With DFT-PBEsol, we obtain for an isolated Mn adatom on Pt(111) under 3% biaxial tensile strain a closest Pt separation at the energetically most favourable adsorption site of 2.46 Å, an adatom height at the lowest-energy site, relative to the outermost atom of the clean surface of 1.69 Å, a Bader charge at the preferred adsorption site of 0.81 e, an adatom spin moment magnitude (Hirshfeld) at the preferred adsorption site of 4.23 μB and an energy in the hcp hollow less that in the fcc hollow of -0.033 eV.